| Compound | Space group | Case | Method | Remark | Defect formation energy at the valence band maximum (q = +3) [eV] | Defect formation energy at the valence band maximum (q = +2) [eV] | Defect formation energy at the valence band maximum (q = +1) [eV] | Defect formation energy at the valence band maximum (q = 0) [eV] | Defect formation energy at the valence band maximum (q = -1) [eV] | Defect formation energy at the valence band maximum (q = -2) [eV] |
|---|---|---|---|---|---|---|---|---|---|---|
| HfZrO4 | P21 | interstitial Pd, an ordered alloy, in the growth that favours it most, with chemical potentials relative to the elements of 0 eV for Pd | r2SCAN with HSE06 band edges | a lower state may be missing; not checked against measurements | -1.26 | -0.03 | 2.50 | 5.28 | 10.05 | 14.01 |